First-principles data

Crystal, Symmetry, Method, Electron work function [eV]
Zr2Nb2C3(001) surface, C2/m, DFT-r2SCAN, 3.58